- clean Si(100) surface with the p(2×2) buckled-dimer reconstruction, one impact of a neutral 50 eV Ar atom, incident at 75° from the normal, on a line that passes 0.90 Å from Si at the top and 1.96 Å from Si 0.7 Å below the top, slab at 0 K: r2SCAN molecular dynamics (remark: one trajectory, not a mean) maximum depth reached by the incident Ar (zero at the highest slab atom, positive into the slab) -1.25 Å, closest approach d$_{min}$ of the incident particle to any Si atom 1.58 Å, max. recoil energy (target Si atoms) 7.87 eV
- antipolar orthorhombic (Pbca) Hf0.5Zr0.5O2 with Sb on 12.5% of the cation sites and compensating vacancies on 3.12% of the O sites, stress-free, one quasi-random Hf14Zr14Sb4O62 cell: r2SCAN+rVV10 cell volume per cation 34.03 Å^3
- iridium (space group #225), rhodium replacing iridium at the 60-degree (1/2)⟨110⟩ dislocation, b = 1/2⟨110⟩, ξ ∥ ⟨110⟩, (111) glide plane, defect repeated periodically every 8.1 Å along the line: r2SCAN on PBEsol geometries (remark: this method missed its lab check in other metals) E$_b$ to the dislocation, positive if attractive 0.10 eV
- BaAlGeF (space group #129), after r2SCAN structural relaxation: r2SCAN + spin-orbit coupling + Boltzmann transport with a constant relaxation time (remark: the same calculation in r2SCAN missed its lab check on Hall coefficients for a constant mean free path; the mean Hall coefficient's sign depends on the scattering that is assumed; may not be converged; so anisotropic that a polycrystal's value can lie far from the mean; numerically unsure, as it hardly conducts in one direction) ordinary R$_H$ (B ∥ a, B → 0, 295 K) -43.2 ×10⁻¹⁰ m³/C, low-field ordinary Hall coefficient R$_H$ at 295 K for B ∥ c -47.7 ×10⁻¹⁰ m³/C, direction-averaged ordinary low-field Hall coefficient R$_H$ at 295 K (negative for electrons) -44.7 ×10⁻¹⁰ m³/C
- N vacancy near the interface of SiO$_2$ on Si$_3$N$_4$, a-Si$_3$N$_4$ side, 6.2 Å from interface 2, site with 3 Si nearest neighbors: HSE (remark: one site in one model; the glass itself may hold the carrier; a nearby site is lower; a lower state of another sort isn't counted; includes a wider rearrangement of the stack; not converged with the cell's size; this method missed its lab check) E(+3/+1) − E$_V$, with E$_V$ of amorphous Si$_3$N$_4$ 0.61 eV, E$_C$ − E$_t$ (+3/+1, a-Si$_3$N$_4$) 3.83 eV, E(+3/+1) − E$_V$, with E$_V$ of amorphous SiO$_2$ 2.95 eV, E$_C$ − E$_t$ (+3/+1, a-SiO$_2$) 4.52 eV
- polar orthorhombic (Pca21) ZrO2 with Ba on 3.12% of the cation sites and compensating vacancies on 1.56% of the O sites, (001) film at -2% biaxial strain, one quasi-random Zr31BaO63 cell, lowest unconstrained path found for polarization reversal in 32 formula units: HSE06 on r2SCAN+rVV10 geometries computed electronic band gap (at the transition state) 5.33 eV
- gas-phase reaction Al(CH3CH(CH3)O)(N(CH3)2)2 → AlH(N(CH3)2)2 + CH3C(CH3)O: r2SCAN+rVV10//PBE0-D3(BJ) (remark: not checked against measurements) Δ$_r$H(298 K) 176.3 kJ/mol
- baddeleyite-type hafnium oxide, fluorine-on-oxygen substitution next to a hydrogen interstitial defect, charge -2, on the O site with 4 Hf at 2.14 to 2.25 Å, atom: F with 3 Hf at 2.09 to 2.33 Å and 6 O at 2.39 to 2.69 Å, part of the defect: r²SCAN ground-state q$_{Bader}$(F) -0.81 e
- pristine ruthenium (0001) substrate, C atom (in CH3; bonded to 3 H, and to 3 Ru of the surface) of reacted SiMe3(NHSiMe3) (split into C5H16NSi2 (on Ru) and CH3 (on Ru)), adsorption density 0.99 nm⁻²: RPBE ΔSCF on r2SCAN+rVV10 geometries (remark: not checked against measurements; other products may be lower) core-level C 1s binding-energy shift (relative to C bonded to 3 H and Si in gaseous SiMe3(NHSiMe3), after adding the adsorbate-free surface's work function) -0.16 eV
- low-density a-InGaZnO$_4$ model with ρ = 4.75 g·cm⁻³, Zn atom (neighbours O at 1.87, 1.95 and 1.97 Å; nearest metal In at 2.98 Å; 2.03 Å from the defect) at an O vacancy (charge +1; the missing O was bonded to 1 In, 1 Ga and 1 Zn; nearest metals In at 1.8 Å, Zn at 2.0 Å, Ga at 2.8 Å, In at 3.6 Å and Zn at 4.0 Å): r²SCAN (remark: a learned potential made the glass; this form is never the stable one in HSE06) local s spin magnetization inside the PAW sphere 0.008 electrons, atomic p spin population (PAW sphere) 0.024 electrons, l = 2 spin population in the atom's PAW augmentation sphere 0.016 electrons
- TiN(001)/a-HfO$_2$/TiN(001) stack with 5.2 extra O atoms per nm², N atom (bonded to 6 Ti at 2.08 to 2.33 Å; 3.0 Å from the defect's centre; 2.1 Å into the electrode from the electrode's outer plane) at O on N's site (4.3 Å into the electrode from the electrode's outer plane) in a stack: LAK ΔSCF on r2SCAN geometries (remark: atoms' shifts narrowly missed their lab check; one small model of the interface; the stack has a lower, rebuilt form) ΔE$_B$(N 1s) relative to the same atom in the defect-free system 0.10 eV
- reaction Rh(CH3CH(CH2)CH3)F* → Rh(CH3CH(CH2)CH3)* + F* on Al/Rh-terminated RhAl(110): harmonic transition-state theory on optB88-vdW//rev-vdW-DF2 (remark: the same calculation in rev-vdW-DF2 missed its lab check on barriers) log10(k$_1$/s⁻¹), forward step, T = 200 °C 10.2, log10(k$_1$/s⁻¹), forward step, T = 300 °C 10.7, log10(k$_1$/s⁻¹), forward step, T = 400 °C 11.0, 300 °C reverse rate constant per site at unit coverages, log10(k/s⁻¹) 6.8